Computed values

Task: estimate the r²SCAN+rVV10 result for R3m InSe(0001) on Fd-3m C(110).
Answer: shortest interatomic distance across the interface 3.16 Å

Task: estimate the r²SCAN+rVV10 result for R-3m RbLaO2(10-14) on P63mc MgTe(11-20).
Answer: work of separation W_sep 0.812 J/m², shortest interatomic distance across the interface 1.96 Å and interface dipole -2.97 eV

Q: What does r²SCAN+rVV10 with HSE06 band edges give for a hexagonal Mg (0001)/tetragonal ZnGeP2 (100) Schottky contact, lattice match 3 (remark: this method failed a lab check: a barrier's change between two metals on one substrate)?
A: The electron barrier height is 1.03 eV and the hole barrier height is 0.835 eV.

Q: What does r²SCAN+rVV10 with HSE06 band edges give for a hexagonal Ti2AlC (0001)/tetragonal BaAu2O4 (110) Schottky contact (remark: this method failed a lab check: a barrier's change between two metals on one substrate)?
A: The electron barrier height is 1.28 eV and the hole barrier height is 1.72 eV.

Q: What does r²SCAN+rVV10 give for cubic SrS (100) covered by cubic AgSbF6 (100)?
A: The work of separation W_sep is 0.861 J/m², the shortest interatomic distance across the interface is 2.33 Å and the interface dipole is 0.676 eV.

Q: What does r²SCAN+rVV10 give for hexagonal CaIn2P2 (0001) covered by α-BaCu2Se2 (101), lattice match 2?
A: The work of separation W_sep is 1.39 J/m² and the shortest interatomic distance across the interface is 2.54 Å.

Task: estimate the r²SCAN+rVV10 result for tetragonal BaTiO3 (100) covered by tetragonal Ba2PbO4 (001).
Answer: work of separation W_sep 1.22 J/m², shortest interatomic distance across the interface 1.85 Å and interface dipole -3.03 eV

Task: estimate the r²SCAN+rVV10 result for BiOCl on PtSSe.
Answer: areal binding energy 12.5 meV Å⁻², interface spacing 3.38 Å and interface dipole -0.0700 eV

Task: estimate the r²SCAN+rVV10 result for orthorhombic CaTiO3 (010) covered by cubic Ir (100).
Answer: shortest interatomic distance across the interface 2.04 Å and interface dipole 1.21 eV

Q: What does DFT-r2SCAN give for the Ca-Mg-Ni compound Ca2MgNi16 [No. 160]?
A: The cell volume per atom is 13 A^3/atom.

Task: estimate the r²SCAN+rVV10 result for Pm-3m TaIr3(110) on Cmc21 HfGeTe4(010).
Answer: shortest interatomic distance across the interface 2.60 Å and interface dipole 0.245 eV

Task: estimate the r²SCAN+rVV10 with HSE06 band edges result for a trigonal NiTe2 (0001)/orthorhombic SrGa2Te4 (010) Schottky contact (remark: this method failed a lab check: a barrier's change between two metals on one substrate).
Answer: electron barrier height 0.587 eV and hole barrier height 0.259 eV